ε-TaN (space group P-62m), single oxygen impurity atom by r²SCAN -> ΔH_sol(O on N site) -2.97 eV, E_sol(O_N) at the solubility limit 1.21 eV, ΔV per O-for-N substitution 0.7 Å³
ordered Hf0.25Ti0.75N (space group Cmmm), single oxygen impurity atom by r²SCAN -> ΔH_sol(O on N site) -4.58 eV, E_sol(O_N) at the solubility limit 0.67 eV, ΔV per O-for-N substitution 1.0 Å³